crystal, space group, system, method, remark, result
tetragonal FeNi8, I4/mmm, "double counting: fixed, bands: r2scan, kelvin: 600", "r²SCAN+DMFT at 600 K with a fixed double counting, paramagnetic, with an assumed rate for phonons", -, DMFT resistivity at 600 K 45 μΩ-cm; DFT+DMFT thermopower S(600 K) 22 μV K⁻¹
monoclinic MnFeGe2, P21, "double counting: fixed, bands: r2scan, kelvin: 600", "r²SCAN+DMFT at 600 K with a fixed double counting, paramagnetic, with an assumed rate for phonons", -, DMFT resistivity at 600 K 238 μΩ-cm
orthorhombic RuO(OH), Pmn21, "double counting: following, bands: r2scan, kelvin: 600", "r²SCAN+DMFT at 600 K, paramagnetic, with an assumed rate for phonons", -, DMFT resistivity at 600 K 260 μΩ-cm
monoclinic Mn2NiAl2B2, P2/m, "double counting: fixed, bands: r2scan, kelvin: 600", "r²SCAN+DMFT at 600 K with a fixed double counting, paramagnetic, with an assumed rate for phonons", with mostly assumed scattering, DMFT resistivity at 600 K 190 μΩ-cm
CoZn, C2221, "double counting: fixed, bands: r2scan, kelvin: 600", "r²SCAN+DMFT at 600 K with a fixed double counting, paramagnetic, with an assumed rate for phonons", -, DMFT resistivity at 600 K 145 μΩ-cm
rhombohedral MnFe3Si4, R3, "double counting: fixed, bands: r2scan, kelvin: 600", "r²SCAN+DMFT at 600 K with a fixed double counting, paramagnetic, with an assumed rate for phonons", with mostly assumed scattering, DMFT resistivity at 600 K 332 μΩ-cm; DFT+DMFT thermopower S(600 K) 43 μV K⁻¹
tetragonal Fe3Te, P4/nmm, "double counting: fixed, bands: r2scan, kelvin: 600", "r²SCAN+DMFT at 600 K with a fixed double counting, paramagnetic, with an assumed rate for phonons", -, DMFT resistivity at 600 K 212 μΩ-cm; paramagnetic-state thermoelectric power at 600 K from dynamical mean-field theory -3 μV K⁻¹
trigonal TaFe2Ru9Ga6, P-31m, "double counting: fixed, bands: r2scan, kelvin: 600", "r²SCAN+DMFT at 600 K with a fixed double counting, paramagnetic, with an assumed rate for phonons", -, DMFT resistivity at 600 K 154 μΩ-cm
hexagonal Co7Ni, P-6m2, "double counting: fixed, bands: r2scan, kelvin: 600", "r²SCAN+DMFT at 600 K with a fixed double counting, paramagnetic, with an assumed rate for phonons", -, DMFT resistivity at 600 K 33 μΩ-cm
orthorhombic Fe3As, Cmcm, "double counting: fixed, bands: r2scan, kelvin: 600", "r²SCAN+DMFT at 600 K with a fixed double counting, paramagnetic, with an assumed rate for phonons", -, DMFT resistivity at 600 K 151 μΩ-cm; paramagnetic-state thermoelectric power at 600 K from dynamical mean-field theory -6 μV K⁻¹
monoclinic Li3Mn3Sb2, Cm, "double counting: fixed, bands: r2scan, kelvin: 600", "r²SCAN+DMFT at 600 K with a fixed double counting, paramagnetic, with an assumed rate for phonons", -, DMFT resistivity at 600 K 386 μΩ-cm; paramagnetic-state thermoelectric power at 600 K from dynamical mean-field theory -12 μV K⁻¹
tetragonal VO2, I4/m, "double counting: following, bands: r2scan, kelvin: 600", "r²SCAN+DMFT at 600 K, paramagnetic, with an assumed rate for phonons", -, DMFT resistivity at 600 K 457 μΩ-cm
tetragonal Co8Ir, I4/mmm, -, "r²SCAN+DMFT at 600 K with a fixed double counting, paramagnetic, with an assumed rate for phonons", with mostly assumed scattering, DMFT resistivity at 600 K 27 μΩ-cm
orthorhombic MnPd2, Immm, "double counting: fixed, bands: r2scan, kelvin: 600", "r²SCAN+DMFT at 600 K with a fixed double counting, paramagnetic, with an assumed rate for phonons", -, DMFT resistivity at 600 K 74 μΩ-cm; DFT+DMFT thermopower S(600 K) 35 μV K⁻¹
cubic Co3Ni, Pm-3m, "double counting: fixed, bands: r2scan, kelvin: 600", "r²SCAN+DMFT at 600 K with a fixed double counting, paramagnetic, with an assumed rate for phonons", -, DMFT resistivity at 600 K 28 μΩ-cm
rhombohedral ThMnFe3P12, R-3, "double counting: fixed, bands: r2scan, kelvin: 600", "r²SCAN+DMFT at 600 K with a fixed double counting, paramagnetic, with an assumed rate for phonons", with mostly assumed scattering, DMFT resistivity at 600 K 491 μΩ-cm
CuAl2-type FeGe2, -, -, "r²SCAN+DMFT at 600 K with a fixed double counting, paramagnetic, with an assumed rate for phonons", -, DMFT resistivity at 600 K 70 μΩ-cm
rhombohedral Cu2InO4, R-3m, "double counting: following, bands: r2scan, kelvin: 600", "r²SCAN+DMFT at 600 K, paramagnetic, with an assumed rate for phonons", with mostly assumed scattering, DMFT resistivity at 600 K 300 μΩ-cm
tetragonal V2Co3Sn2, P-4m2, -, "r²SCAN+DMFT at 600 K with a fixed double counting, paramagnetic, with an assumed rate for phonons", with mostly assumed scattering, DMFT resistivity at 600 K 273 μΩ-cm
tetragonal V3O7, I4/mmm, -, "r²SCAN+DMFT at 600 K, paramagnetic, with an assumed rate for phonons", with mostly assumed scattering, DMFT resistivity at 600 K 491 μΩ-cm; DFT+DMFT thermopower S(600 K) -25 μV K⁻¹
Fe3GeTe2, P63/mmc, "double counting: fixed, bands: r2scan, kelvin: 600", "r²SCAN+DMFT at 600 K with a fixed double counting, paramagnetic, with an assumed rate for phonons", -, DMFT resistivity at 600 K 251 μΩ-cm
trigonal Sr8LaHf3V6O27, P-31m, "double counting: following, bands: r2scan, kelvin: 600", "r²SCAN+DMFT at 600 K, paramagnetic, with an assumed rate for phonons", with mostly assumed scattering, DMFT resistivity at 600 K 272 μΩ-cm
BaFe2Sb2, I4/mmm, "double counting: fixed, bands: r2scan, kelvin: 600", "r²SCAN+DMFT at 600 K with a fixed double counting, paramagnetic, with an assumed rate for phonons", -, DMFT resistivity at 600 K 352 μΩ-cm; DFT+DMFT thermopower S(600 K) -22 μV K⁻¹
Heusler Co2ZrSn, Fm-3m, "double counting: fixed, bands: r2scan, kelvin: 600", "r²SCAN+DMFT at 600 K with a fixed double counting, paramagnetic, with an assumed rate for phonons", -, DMFT resistivity at 600 K 179 μΩ-cm
cubic ScCo2Sn, Fm-3m, "double counting: fixed, bands: r2scan, kelvin: 600", "r²SCAN+DMFT at 600 K with a fixed double counting, paramagnetic, with an assumed rate for phonons", with mostly assumed scattering, DMFT resistivity at 600 K 121 μΩ-cm
orthorhombic CuRhRuO4, Imma, "double counting: following, bands: r2scan, kelvin: 600", "r²SCAN+DMFT at 600 K, paramagnetic, with an assumed rate for phonons", with mostly assumed scattering, DMFT resistivity at 600 K 211 μΩ-cm; DFT+DMFT thermopower S(600 K) 42 μV K⁻¹
orthorhombic CsFe2Te2, Cmmm, "double counting: fixed, bands: r2scan, kelvin: 600", "r²SCAN+DMFT at 600 K with a fixed double counting, paramagnetic, with an assumed rate for phonons", -, DMFT resistivity at 600 K 1421 μΩ-cm
CsK2Fe8Te8, Immm, "double counting: fixed, bands: r2scan, kelvin: 600", "r²SCAN+DMFT at 600 K with a fixed double counting, paramagnetic, with an assumed rate for phonons", -, DMFT resistivity at 600 K 1124 μΩ-cm; paramagnetic-state thermoelectric power at 600 K from dynamical mean-field theory -8 μV K⁻¹
defect pyrochlore Pb4Ru4O13, -, "double counting: following, bands: r2scan, kelvin: 600", "r²SCAN+DMFT at 600 K, paramagnetic, with an assumed rate for phonons", -, DMFT resistivity at 600 K 123 μΩ-cm
Mn4FeAl5Si5, I4mm, "double counting: fixed, bands: r2scan, kelvin: 600", "r²SCAN+DMFT at 600 K with a fixed double counting, paramagnetic, with an assumed rate for phonons", -, DMFT resistivity at 600 K 1318 μΩ-cm
MnBe3, P63/mmc, "double counting: fixed, bands: r2scan, kelvin: 600", "r²SCAN+DMFT at 600 K with a fixed double counting, paramagnetic, with an assumed rate for phonons", -, DMFT resistivity at 600 K 114 μΩ-cm
orthorhombic CrPt2, Immm, "double counting: fixed, bands: r2scan, kelvin: 600", "r²SCAN+DMFT at 600 K with a fixed double counting, paramagnetic, with an assumed rate for phonons", -, DMFT resistivity at 600 K 60 μΩ-cm